DFT results

C17H23Cl2N3O2Zn (P1)
functional: r2SCAN+rVV10
gap slope with pressure: -82.1 meV/GPa
calculated gap slope with log volume: 0.87 eV
calculated least direct gap slope with log volume: 0.37 eV
hydrostatic bulk modulus: 10.6 GPa

TlH2PO4 (P21/c)
functional: r2SCAN meta-GGA
gap slope with pressure: 27.4 meV/GPa
calculated gap slope with log volume: -0.74 eV
calculated least direct gap slope with log volume: -1.20 eV
hydrostatic bulk modulus: 27.1 GPa

monoclinic Fe$_{4}$Ti$_{2}$O$_{9}$ (iron titanium oxide) (#9)
functional: r2SCAN+U
gap slope with pressure: -11.0 meV/GPa
calculated gap slope with log volume: 2.10 eV
calculated least direct gap slope with log volume: 1.97 eV
log moment slope with log volume: 0.11
hydrostatic bulk modulus: 191 GPa

monoclinic Ca$_{2}$MoF$_{8}$ (calcium molybdenum fluoride) (#12)
functional: r2SCAN+U
gap slope with pressure: 19.6 meV/GPa
calculated gap slope with log volume: -0.58 eV
calculated least direct gap slope with log volume: -0.76 eV
log moment slope with log volume: 0.03
hydrostatic bulk modulus: 29.7 GPa

tetragonal LiBiO$_{2}$ (lithium bismuth oxide) (#129)
functional: r2SCAN+rVV10
gap slope with pressure: -23.5 meV/GPa
calculated gap slope with log volume: 1.43 eV
calculated least direct gap slope with log volume: 1.29 eV
hydrostatic bulk modulus: 61.0 GPa

monoclinic BaAgF$_{4}$ (barium silver fluoride) (#15)
functional: r2SCAN meta-GGA
gap slope with pressure: 19.4 meV/GPa
calculated gap slope with log volume: -0.49 eV
calculated least direct gap slope with log volume: -1.85 eV
log moment slope with log volume: -0.10
hydrostatic bulk modulus: 25.2 GPa

Ba4Cu3TiO9 (Pm-3n)
functional: r2SCAN meta-GGA
gap slope with pressure: -0.2 meV/GPa
calculated gap slope with log volume: 0.03 eV
calculated least direct gap slope with log volume: 0.07 eV
log moment slope with log volume: 0.41
hydrostatic bulk modulus: 131 GPa

half-Heusler CoZrAs
functional: r2SCAN meta-GGA
gap slope with pressure: 5.1 meV/GPa
calculated gap slope with log volume: -0.83 eV
calculated least direct gap slope with log volume: -1.76 eV
hydrostatic bulk modulus: 163 GPa

orthorhombic AuP (gold phosphide) (#74)
functional: r2SCAN meta-GGA
gap slope with pressure: 117 meV/GPa
calculated gap slope with log volume: -1.28 eV
calculated least direct gap slope with log volume: -0.17 eV
hydrostatic bulk modulus: 11.0 GPa

tetragonal HfMoO$_{4}$ (hafnium molybdenum oxide) (#141)
functional: r2SCAN+U
gap slope with pressure: 2.7 meV/GPa
calculated gap slope with log volume: -0.75 eV
calculated least direct gap slope with log volume: -1.82 eV
log moment slope with log volume: 0.33
hydrostatic bulk modulus: 278 GPa

CsEuCl3 (Pm-3m)
functional: r2SCAN+rVV10
gap slope with pressure: 18.8 meV/GPa
calculated gap slope with log volume: -0.48 eV
calculated least direct gap slope with log volume: -0.48 eV
log moment slope with log volume: 0.01
hydrostatic bulk modulus: 25.7 GPa

triclinic V$_{4}$O$_{13}$As$_{2}$ (#1)
functional: r2SCAN meta-GGA
gap slope with pressure: -7.3 meV/GPa
calculated gap slope with log volume: 0.78 eV
calculated least direct gap slope with log volume: 0.48 eV
log moment slope with log volume: 0.24
hydrostatic bulk modulus: 107 GPa

tetragonal CuBa$_{2}$Si$_{2}$O$_{7}$ (#113)
functional: r2SCAN meta-GGA
gap slope with pressure: 3.3 meV/GPa
calculated gap slope with log volume: -0.30 eV
calculated least direct gap slope with log volume: -0.35 eV
log moment slope with log volume: 0.04
hydrostatic bulk modulus: 91.8 GPa

orthorhombic BaZnMnSe$_{3}$ (barium zinc manganese selenide) (#63)
functional: r2SCAN+rVV10
gap slope with pressure: -40.8 meV/GPa
calculated gap slope with log volume: 1.91 eV
calculated least direct gap slope with log volume: 1.91 eV
log moment slope with log volume: 0.08
hydrostatic bulk modulus: 46.8 GPa

Fe2AsP3 (Pm)
functional: r2SCAN meta-GGA
gap slope with pressure: 4.4 meV/GPa
calculated gap slope with log volume: -0.77 eV
calculated least direct gap slope with log volume: -1.38 eV
hydrostatic bulk modulus: 174 GPa

hexagonal lanthanum indium oxide (LaInO$_{3}$) (#194)
functional: r2SCAN meta-GGA
gap slope with pressure: 28.2 meV/GPa
calculated gap slope with log volume: -3.99 eV
calculated least direct gap slope with log volume: -5.68 eV
hydrostatic bulk modulus: 142 GPa

monoclinic lead thiohypodiphosphate (Pb$_{2}$P$_{2}$S$_{6}$) (#14)
functional: r2SCAN meta-GGA
gap slope with pressure: -41.2 meV/GPa
calculated gap slope with log volume: 1.37 eV
hydrostatic bulk modulus: 33.3 GPa

monoclinic PtSiSb (#14)
functional: r2SCAN meta-GGA
gap slope with pressure: 25.5 meV/GPa
calculated gap slope with log volume: -3.38 eV
calculated least direct gap slope with log volume: -4.30 eV
hydrostatic bulk modulus: 133 GPa